Simulation summary

Q: What does r2SCAN give for Zr<sub>2</sub>NiIr (P2<sub>1</sub>/m, #11)?
A: The small-sphere absorption in water over the 400–700 nm range is 14 μm²/μm³ and the small-sphere absorption in water over the 700–1350 nm range is 4.6 μm²/μm³.

Task: estimate the r2SCAN result for Y<sub>6</sub>PdAs<sub>2</sub>Se<sub>3</sub> (C2/m, #12).
Answer: small-sphere absorption in water over the 400–700 nm range 16 μm²/μm³ and small-sphere absorption in water over the 700–1350 nm range 15 μm²/μm³